Calculated properties

Within PET-MAD-S 1.6 (machine-learned potential), Ga₂SbBr (R3̄m, #166) is found to have a lowest optical-branch frequency at the BZ center (negative for an imaginary mode) of -80.55 cm^-1.
A sheet of CdMnCl4 (+2% uniaxial strain in its plane, at right angles to a shortest lattice vector) was studied in PBEsol, where its electron affinity equals 4.41 eV.